First-principles data

Sr₃CdO₄ (space group Cmmm) | r2SCAN shifted to the HSE06 gap | refractive index n along [100] at λ = 589 nm: 1.97 | n (E ∥ b, λ = 589 nm): 1.98 | refractive index for 589 nm light polarised parallel to the c-axis: 1.99
Ca₂YPaSb₄ (space group P2/m) | r2SCAN shifted to the HSE06 gap with spin–orbit coupling | n(589 nm) nearly ⊥ bc: 3.19 | n (E ∥ b, λ = 589 nm): 3.42 | n(589 nm) at 8° from c: 3.19
CsNaSnF₆ (space group P312) | r2SCAN shifted to the HSE06 gap | RI at 589 nm (polarization ⊥ c): 1.38 | refractive index for 589 nm light polarised parallel to the c-axis: 1.37
MgSb₄Se₇ (space group C2/m) | r2SCAN+rVV10 shifted to the HSE06 gap | n (E ∥ b, λ = 589 nm): 4.30 | n(589 nm) at 14° from c: 4.06 | index of refraction at 29° to the a-axis for a wavelength of 589 nm: 4.81
C₈H₁₆N₂O₄ (space group P2₁) | r2SCAN+rVV10 shifted to the HSE06 gap | n (E ∥ b, λ = 589 nm): 1.56 | n(589 nm) at 21° from c: 1.57 | index of refraction at 30° to the a-axis for a wavelength of 589 nm: 1.62
ZnPO3F (space group P-1) | r2SCAN shifted to the HSE06 gap | n(589 nm) at 32° from c: 1.51 | RI at 589 nm (vibration direction 55° from b): 1.54 | index of refraction at 18° to the a-axis for a wavelength of 589 nm: 1.55
C8H6N6O5 (space group P-1) | r2SCAN+rVV10 shifted to the HSE06 gap | index of refraction at 16° to the a-axis for a wavelength of 589 nm: 1.57 | n(589 nm) at 24° from c: 1.96 | RI at 589 nm (vibration direction 22° from b): 2.04
CsPb₃Cl₇ (space group C2/m) | r2SCAN+rVV10 shifted to the HSE06 gap | index of refraction at 35° to the a-axis for a wavelength of 589 nm: 2.07 | n(589 nm) at 50° from c: 2.09 | n (E ∥ b, λ = 589 nm): 2.16
C12H9BrClN3O4 (space group P-1) | r2SCAN+rVV10 shifted to the HSE06 gap | RI at 589 nm (vibration direction 36° from b): 1.69 | n(589 nm) at 39° from c: 1.93 | index of refraction at 41° to the a-axis for a wavelength of 589 nm: 2.07
Na₃Np₃ZrS₈ (space group R3̄m) | r2SCAN shifted to the HSE06 gap | RI at 589 nm (polarization ⊥ c): 3.00 | refractive index for 589 nm light polarised parallel to the c-axis: 2.31
Cs₂LiCuCl₄ (space group Fddd) | r2SCAN+rVV10 shifted to the HSE06 gap | refractive index n along [100] at λ = 589 nm: 1.70 | n (E ∥ b, λ = 589 nm): 1.69 | refractive index for 589 nm light polarised parallel to the c-axis: 1.68
Bi₂MgZrO₆ (space group R3) | r2SCAN shifted to the HSE06 gap | RI at 589 nm (polarization ⊥ c): 2.36 | refractive index for 589 nm light polarised parallel to the c-axis: 2.30
Ba₄MnGa₂S₆F₄ (space group Cmce) | r2SCAN shifted to the HSE06 gap | refractive index n along [100] at λ = 589 nm: 2.06 | n (E ∥ b, λ = 589 nm): 2.12 | refractive index for 589 nm light polarised parallel to the c-axis: 2.08
ULMOF-2 (C₁₄H₈Li₂O₄) | r2SCAN+rVV10 shifted to the HSE06 gap | n(589 nm) at 20° from c: 1.66 | n (E ∥ b, λ = 589 nm): 1.90 | index of refraction at 12° to the a-axis for a wavelength of 589 nm: 2.36
PaSnBr6 (space group C2/m) | r2SCAN+rVV10 shifted to the HSE06 gap | n (E ∥ b, λ = 589 nm): 1.93 | n(589 nm) at 7° from c: 2.04 | n(589 nm) nearly ⊥ bc: 2.05
Rb4TlBr5 (space group I4/m) | r2SCAN+rVV10 shifted to the HSE06 gap | RI at 589 nm (polarization ⊥ c): 1.75 | refractive index for 589 nm light polarised parallel to the c-axis: 1.77